Computed values

Crystal; Case; Method; Remark; Deformation energy of the surface [eV]; Adsorbate deformation energy [eV]; Interaction energy between the deformed adsorbate and the deformed surface [eV]; Dispersion component of the adsorption energy from the nonlocal correlation functional [eV]; Zero-point energy change upon adsorption (ΔZPE) [eV]; Highest normal-mode wavenumber of the adsorbate in the harmonic approximation [1/cm]
OH adsorbed on amorphous SiO2 with 2.1 OSiMe3 and 2.1 OH per nm²; coverage 0.69 per nm², intact; r2SCAN+rVV10; "distant slab atoms move, so it may depend on the cell's size; one small patch, and a learned potential made the glass; the surface is metastable, as it has a lower form"; 3.87; 0.00; -4.34; -0.12; 0.17; 3842